DFT results

- gas-phase NH₂ elimination from Zr(NH₂)₂⁻ yielding Zr(NH₂)⁻: ωB97M-V//ωB97X-D3(BJ) (remark: not checked against measurements) dissociation energy at 0 K 4.30 eV
- bare Cu(111) substrate, ordered monolayer of the phosphonic acid C6H2F5O3P (R-PO(OH)2 → RPO3H* + ½ H2, R = pentafluorophenyl), 2-molecule cell, 3.64 molecules/nm²: optB88-vdW on rev-vdW-DF2 geometries (remark: not checked against measurements) per-molecule reaction energy ΔEr (from the uncoated surface and gaseous reactant, ΔEr < 0 favorable) -2.00 eV
- methylated amorphous SiO2 (a model of SiOCH), with 2.8 Si-CH3 and 1.4 OH per nm², reaction O-H* + RuCp2 → O-Ru(C5H5)* + CpH (RuCp2 = bis(cyclopentadienyl)ruthenium), 1.45 nm² cell, gas at 10 Pa: transition-state theory on r²SCAN+rVV10 (remark: not checked against measurements; one patch of a glass that a learned potential made; the slab may have a lower form) Ea for desorption of the gaseous product (Arrhenius, 250 °C) 1.51 eV, log10(A_des / s⁻¹) for the gaseous product at 250 °C 18.6, common logarithm of k_des in s⁻¹ for the volatile product at 250 °C 4.1
- rutile TiO₂ codoped with 1 In_Ti and 1 P_Ti per 8 f.u., most stable configuration found, cell and ions fully relaxed, Cm symmetry: DFT-PBEsol (remark: not checked against measurements) lowest optical phonon frequency ω(Γ) for the 24-atom cell with no LO-TO correction 42 cm-1, highest Γ-point optical phonon frequency (24-atom cell, without LO-TO splitting) 900 cm-1
- cuprite (Cu₂O), substitutional Si on the O site: DFT-r2SCAN Bader charge of the Si atom in charge state +2 0.44 e, Bader charge of the Si atom in charge state +1 0.31 e, Bader charge of the Si atom in charge state 0 1.36 e, Bader charge of the Si atom in charge state -1 0.49 e, Bader charge of the Si atom in charge state -2 0.50 e
- slab model of the orthorhombic Pca21 Hf₀.₅Zr₀.₅O₂ (001) surface (free-standing, 6 cation layers), polar c axis, alternating Hf and Zr planes, 4 H₂O adsorbed on each surface per 26 Å² cell, surfaces labeled by the as-cut polarization: r²SCAN+rVV10 (remark: not checked against measurements) bulk energy of the parent phase with respect to monoclinic P21/c bulk 39.3 meV per cation
- Fm3̄m AlN with oxygen on 6.25% of its anion sites and charge-compensating vacancies on 2.08% of its cation sites, fully relaxed Al₄₇N₄₅O₃ supercell: r²SCAN+rVV10 (remark: not checked against measurements) lattice parameter a 4.030 Å
- rutile TiO2 in P42/mnm, vacancy of O next to interstitial H, charge +1, C2v symmetry: DFT-r2SCAN (remark: the perfect host has unstable modes in r2SCAN; the H fills the vacancy) average distance between the defect H and its 3 neighbouring Ti atoms in a supercell of 78 lattice sites sampled at a single k-point 2.100 Å, net integrated spin magnetization 0 μ_B